DFT results

When a vacancy of Ga next to interstitial H in wurtzite GaN (space group P63mc) (charge +1, spin 3/2, about Cs symmetry, nucleus: Ga with 4 N at 1.93 to 1.94 Å, 1.94 Å from the atom with the most spin, mean of 2 alike, the lower in isotropic coupling's size of 2 such) is calculated with HSE06 (remark: a state with opposed spins is lower; the ground state is unsure), the C$_{Q}$(⁶⁹Ga) is 11.4 MHz, the nuclear quadrupole coupling asymmetry η is 0.36, the Voronoi spin population of the atom is -0.005 electrons, the spin-up minus spin-down s occupation in the atom's PAW sphere is -0.006 electrons, the N$_{p}$↑ − N$_{p}$↓ in the atom's PAW sphere is -0.011 electrons and the d-projected spin magnetization within the atom's PAW sphere is 0.010 electrons.